First-principles data

According to HSE06, Cl_N in cubic boron nitride has a photoluminescence linewidth at 300 K for recombination of a valence-band hole with the defect in charge state +1 of 0.78 eV.

At the RPBE on rescaled r²SCAN geometries level, interstitial O in TiSi2 (Fddd) (most stable site, O taken from H2O with release of H2) (remark: not checked against measurements) shows an E_sol (no ZPE) of 1.83 eV and an E_sol incl. r2SCAN ZPE of 1.62 eV.